Task: estimate the r2SCAN meta-GGA result for monoclinic Rh₃ReW₂ (P2/c, #13).
Answer: root-mean-square Fermi velocity 5.38 10⁵ m/s

Q: What does r2SCANh give for orthorhombic Y₄N₂Te₃ (Pnnm, #58)?
A: The volume is 26 Å³ per atom.

Task: estimate the r2SCAN meta-GGA result for the orthorhombic Pt₂NiZr₃ (311) surface (Cmcm, #63) (spin-unpolarized).
Answer: work function 3.9 eV

Q: What does r2SCAN meta-GGA give for orthorhombic Au₄HfSc (Cmmm, #65)?
A: The computed band gap is 0.0 eV.

Task: estimate the r2SCAN+rVV10 result for orthorhombic scandium sesquisulfide (Fddd, #70).
Answer: mean surface energy of the equilibrium shape 0.71 J/m², share of the equilibrium shape on its main form of face 49 %, flatness of the equilibrium shape 1.12, elongation of the equilibrium shape 1.05, sphericity of the equilibrium shape 0.84 and formation energy of a 5 nm particle -2.081 eV per atom

Q: What does r2SCAN meta-GGA give for orthorhombic Rh₃Cs₂Se₄ (Fmmm, #69)?
A: The shear modulus is 12 GPa and the Young's modulus is 30 GPa.

Task: estimate the r2SCAN meta-GGA result for monoclinic Ag₂BaSiSe₂S₂ (C2, #5) (elements: metals).
Answer: energy of the cheapest swap of two unlike atoms 1.09 eV

Task: estimate the r2SCAN meta-GGA result for trigonal In₂AgRbO₄ (P3̄m1, #164).
Answer: density 6.67 g/cm³, energy above competing phases 1 meV/atom and cohesive energy 3.95 eV/atom